| Crystal | Space group | System | Theory | Result |
|---|---|---|---|---|
| Sr2Bi2O7 | C2/m | - | SevenNet-0 (machine-learned potential) | volume 20.3 Å3/atom |
| rhombohedral Al1 Mo1 O2 | No. 166 | - | PBEsol+DMFT | largest paramagnetic-state d-shell local moment at long times 0.110 μ_B; max. d-shell μ_inst 1.622 μ_B; quasiparticle mass enhancement factor m*/mb 1.133 |
| HfCo3B2 | P6/mmm | on the lattice of VCo3B2 | OFR2 | net magnetic moment μ 0.00 Bohr magnetons per atom |
| triclinic C20H12N4NiS8 | No. 2 | at 3 gigapascals | DFT-LDA | net magnetic moment μ 0.00 Bohr magnetons per atom |